1. 1T-hafnium(IV) telluride (P$\bar{3}$m1, trigonal), Sb incorporated on the Hf sublattice (SbHf), substituted fraction x = 1/9: HSE06 (remark: doubtful: it includes the strain energy of another functional's geometry) energy of substitution 3.13 eV
2. Ca$_{2}$PdNi$_{3}$As$_{4}$ (P$\bar{4}$m2, tetragonal), Au incorporated on the Pd sublattice (AuPd), substituted fraction x = 1/4: r2SCAN+SOC (remark: doubtful: it includes the strain energy of another functional's geometry) energy of substitution 0.73 eV
3. ringwoodite (dimagnesium silicate), Sb incorporated on the Mg sublattice (SbMg), substituted fraction x = 1/16: r2SCAN+rVV10 energy of substitution 8.42 eV
4. Mg$_{3}$IrGa$_{3}$Ge$_{2}$ (P31m, trigonal), Sn incorporated on the Ge sublattice (SnGe), substituted fraction x = 1/6: r2SCAN energy of substitution 0.46 eV
5. RbCN$_{5}$O$_{2}$ (P1, triclinic), Si incorporated on the N sublattice (SiN) (site 4 of 5), substituted fraction x = 1/20: HSE06 energy of substitution -2.70 eV
6. thortveitite-type scandium pyrosilicate, In incorporated on the Si sublattice (InSi), substituted fraction x = 1/8: MACE-MPA-0+D3(BJ) (machine-learned potential) energy of substitution 5.72 eV
7. AgCu$_{3}$Al$_{6}$ (P3m1, trigonal), Hg incorporated on the Al sublattice (HgAl) (site 2 of 6), substituted fraction x = 1/18: TM (remark: doubtful: it includes the strain energy of another functional's geometry) energy of substitution 0.17 eV
8. Cd3SnS4 (P4/mmm), Se substituting for S (next to 5 Cd and 1 Sn), 1 in 16: optB88-vdW (remark: doubtful: it includes the strain energy of another functional's geometry) energy of substitution 0.32 eV
9. Hf$_{3}$ZrS$_{3}$Se$_{5}$ (P1, triclinic), Cl incorporated on the Se sublattice (ClSe) (site 1 of 5), substituted fraction x = 1/10: SevenNet-0+D3(BJ) (machine-learned potential) energy of substitution -0.80 eV
10. In$_{3}$Se$_{4}$ (R$\bar{3}$m, rhombohedral), Lu incorporated on the In sublattice (LuIn) (6-fold site), substituted fraction x = 1/12: rVV10 energy of substitution -2.54 eV
11. Hf2TiS2Se4 (P-3m1), V substituting for Hf, 1 in 8: MS-B86bl (remark: doubtful: it includes the strain energy of another functional's geometry) energy of substitution 2.17 eV
12. Ba$_{2}$AgAuSb$_{2}$ (P$\bar{6}$m2, hexagonal), Ge incorporated on the Sb sublattice (GeSb) (next to 3 Ag), substituted fraction x = 1/8: PBEsol energy of substitution 1.16 eV
13. HfFe$_{5}$ (F$\bar{4}$3m, cubic), Al incorporated on the Fe sublattice (AlFe) (16-fold site), substituted fraction x = 1/20: HSE06 (remark: doubtful: it includes the strain energy of another functional's geometry) energy of substitution 0.22 eV
14. Ga$_{3}$Al$_{5}$As$_{6}$Sb$_{2}$ (Cm, monoclinic), Sn incorporated on the Sb sublattice (SnSb) (next to 3 Al and 1 Ga), substituted fraction x = 1/6: r2SCAN energy of substitution 1.17 eV
15. Cd$_{2}$Zn$_{4}$SeTe$_{5}$ (P1, triclinic), Sb incorporated on the Zn sublattice (SbZn) (site 1 of 4), substituted fraction x = 1/8: PBEsol+D3(BJ) (remark: doubtful: it includes the strain energy of another functional's geometry) energy of substitution 2.10 eV
16. SrAuSbSe$_{3}$ (P2$_{1}$/m, monoclinic), Na incorporated on the Sr sublattice (NaSr), substituted fraction x = 1/4: r2SCAN+SOC (remark: doubtful: it includes the strain energy of another functional's geometry) energy of substitution 2.43 eV